Calculated properties

compound	symmetry	case	functional	remark	aluminum-27 A-tensor principal value closest to zero [MHz]	²⁷Al principal hyperfine constant A_ii (middle in magnitude) [MHz]	aluminum-27 A-tensor principal value with the largest magnitude [MHz]
wurtzite AlN	P63mc	Zn on Al's site, charge +1, spin 1, about Cs symmetry, nucleus: Al with 4 N at 1.87 to 1.90 Å, 1.9 Å from the atom with the most spin, mean of 2 alike	HSE	the isotropic part lacks core polarization	-11.4	-13.1	-13.4
α-Al2O3	R-3c, #167	hydrogen–zirconium complex (H(i)–Zr(Al)), charge -1, spin 1/2, about C1 symmetry, nucleus: Al with 6 O at 1.82 to 1.98 Å, 3.63 Å from the atom with the most spin	HSE	the isotropic part lacks core polarization	16.8	17.0	19.5